{"compound": "YScIn2N4", "space_group": "P2/m", "system": "neutral In vacancy (site 1 of 2), 32-atom cell, from the pure elements", "method": "MACE-MPA-0 (machine-learned potential)", "ΔEf [eV]": 1.7}
{"compound": "Ag₃ZnAl₆", "space_group": "P3̄m1, trigonal", "system": "neutral antisite Al on the Ag sublattice (site 2 of 2), supercell size: 40 atoms, reference: pure elements", "method": "SCAN+rVV10", "remark": "doubtful: it includes the strain energy of another functional's geometry", "ΔEf [eV]": 0.5}
{"compound": "Ga₄Al₄TeSe₇", "space_group": "P3m1, trigonal", "system": "neutral Se vacancy (site 7 of 7), supercell size: 48 atoms, reference: pure elements", "method": "r2SCAN+D3(BJ)", "ΔEf [eV]": 3.4}
{"compound": "InGa₂PAs₂", "space_group": "P3m1, trigonal", "system": "neutral As vacancy (next to 4 In), supercell size: 36 atoms, reference: pure elements", "method": "HSE06", "remark": "doubtful: it includes the strain energy of another functional's geometry", "ΔEf [eV]": 2.3}
{"compound": "In₄Al₃P₇", "space_group": "R3m, rhombohedral", "system": "neutral O at an interstitial site, supercell size: 42 atoms, reference: pure elements", "method": "r2SCAN", "ΔEf [eV]": -2.4}
{"compound": "In₂B₂As₃Sb", "space_group": "Cm, monoclinic", "system": "neutral In vacancy (next to 2 As and 2 Sb), supercell size: 48 atoms, reference: pure elements", "method": "HSE06", "remark": "doubtful: it includes the strain energy of another functional's geometry", "ΔEf [eV]": -0.5}
{"compound": "Hf₃Pd₄", "space_group": "R3̄, rhombohedral", "system": "neutral antisite Hf on the Pd sublattice (14-fold site), Hf-rich case, periodic cell with 28 atoms", "method": "PBEsol", "ΔEf [eV]": 0.6}
{"compound": "WCrMn4", "space_group": "F-43m", "system": "neutral Mn-on-W antisite, 24-atom cell, from the pure elements", "method": "PBEsol", "remark": "doubtful: the cells may differ in a second way, such as a distortion that only some of them made, so their differences needn't come from the stated change", "ΔEf [eV]": 0.5}
{"compound": "Rh₂ZnIn₅", "space_group": "P4₂/m, tetragonal", "system": "neutral antisite In on the Zn sublattice, supercell size: 32 atoms, reference: pure elements", "method": "r2SCAN+D3(BJ)-ATM+SOC", "remark": "doubtful: it includes the strain energy of another functional's geometry", "ΔEf [eV]": 0.0}
{"compound": "KLiHgF₆", "space_group": "P312, trigonal", "system": "neutral He at an interstitial site, supercell size: 27 atoms, reference: pure elements", "method": "MS-PBEl", "remark": "doubtful: it includes the strain energy of another functional's geometry", "ΔEf [eV]": 0.3}
{"compound": "Cs3H2Br", "space_group": "P-3m1", "system": "neutral Cs vacancy (next to 6 H), 24-atom cell, from the pure elements", "method": "MS0", "remark": "doubtful: it includes the strain energy of another functional's geometry", "ΔEf [eV]": 3.3}
{"compound": "Pb4Sn2Se3Te3", "space_group": "P1", "system": "neutral Sn-on-Se antisite (site 1 of 3), 24-atom cell, from the pure elements", "method": "LDA", "remark": "doubtful: it includes the strain energy of another functional's geometry", "ΔEf [eV]": 2.1}
{"compound": "RbNaCuP", "space_group": "P21/m", "system": "neutral Rb-on-Na antisite, 32-atom cell, from the pure elements", "method": "r2SCAN", "ΔEf [eV]": 0.3}
{"compound": "AuCu₅Zn₂", "space_group": "Pbam, orthorhombic", "system": "neutral Zn vacancy, supercell size: 32 atoms, reference: pure elements", "method": "HSE06", "remark": "doubtful: it includes the strain energy of another functional's geometry", "ΔEf [eV]": 1.1}
{"compound": "NiAgCu₂", "space_group": "I4/mmm, tetragonal", "system": "neutral Cu vacancy, supercell size: 32 atoms, reference: pure elements", "method": "HSE06", "remark": "doubtful: it includes the strain energy of another functional's geometry", "ΔEf [eV]": 1.0}
{"compound": "Cd4SSe3", "space_group": "Pm", "system": "neutral Cd interstitial, 32-atom cell, from the pure elements", "method": "PBEsol", "ΔEf [eV]": 1.8}
{"compound": "SrNi₂As₂O₈", "space_group": "R3̄, rhombohedral", "system": "neutral antisite As on the Ni sublattice, supercell size: 52 atoms, reference: pure elements", "method": "r2SCAN+rVV10", "remark": "doubtful: it includes the strain energy of another functional's geometry", "ΔEf [eV]": 4.0}
{"compound": "Zr₂PdNi₃In₂", "space_group": "P4̄m2, tetragonal", "system": "neutral Ni vacancy (site 3 of 3), supercell size: 32 atoms, reference: pure elements", "method": "HSE06", "remark": "doubtful: it includes the strain energy of another functional's geometry", "ΔEf [eV]": 0.7}
{"compound": "TiTaNi₂Si₂", "space_group": "Amm2, orthorhombic", "system": "neutral Si vacancy (10-fold site), supercell size: 24 atoms, reference: pure elements", "method": "rev-vdW-DF2", "remark": "doubtful: it includes the strain energy of another functional's geometry", "ΔEf [eV]": 2.0}
{"compound": "Ba4Bi2O", "space_group": "P21/m", "system": "neutral Ba vacancy (site 2 of 3), 28-atom cell, from the pure elements", "method": "r2SCAN", "remark": "doubtful: the cell, or its vacuum, may be too small for this result", "ΔEf [eV]": 3.5}
{"compound": "ordered Hf₀.₅Ti₀.₅W₇", "space_group": "Cmmm, orthorhombic", "system": "neutral W vacancy (site 5 of 6), supercell size: 32 atoms, reference: pure elements", "method": "r2SCAN+SOC", "remark": "doubtful: it includes the strain energy of another functional's geometry", "ΔEf [eV]": 4.8}
{"compound": "V₃Zn₂N", "space_group": "P4₁32, cubic", "system": "neutral Zn vacancy, supercell size: 24 atoms, reference: pure elements", "method": "r2SCAN", "ΔEf [eV]": 2.3}
{"compound": "In₃AlAsSb₃", "space_group": "P3m1, trigonal", "system": "neutral antisite As on the Sb sublattice (site 1 of 3), supercell size: 32 atoms, reference: pure elements", "method": "MACE-MPA-0 (machine-learned potential)", "ΔEf [eV]": -0.3}
{"compound": "Ir3PtGe4", "space_group": "Pm", "system": "neutral Ir vacancy (site 1 of 3), 32-atom cell, from the pure elements", "method": "HSE06", "remark": "doubtful: it includes the strain energy of another functional's geometry", "ΔEf [eV]": 1.2}